Simulation summary

YSeCl (Pmmn) | HSE06 | calculated energy gap 3.17 eV
Tl2U2O7 (Imma) | HSE06 | calculated energy gap 3.40 eV
Zr2Ir2Zn (Immm) | r2SCAN | calculated energy gap 0.00 eV
CuNbTe2 (P6_3mc) | HSE06 | calculated energy gap 0.20 eV
AcRh6GaGe3 (P-6m2) | r2SCAN | calculated energy gap 0.00 eV
LiCu2I3 (P3m1) | HSE06 | calculated energy gap 3.04 eV
wurtzite InN (P63mc) | HSE06 | calculated energy gap 0.71 eV [experimental value: band gap = 0.7 eV (approximate)]
cubic SnWO4 | HSE06 | calculated energy gap 4.72 eV [experimental value: optical gap = 2.91 eV (β, powder, microcubes)]
TlCl3 (C2/m) | HSE06 | calculated energy gap 3.31 eV
ScAlO3 (P6_3/mmc) | DD-r2SCANH | calculated energy gap 7.26 eV
Zn4Te3Se (P-43m) | HSE06 | calculated energy gap 2.08 eV
RbHS (Pnma) | HSE06 | calculated energy gap 4.25 eV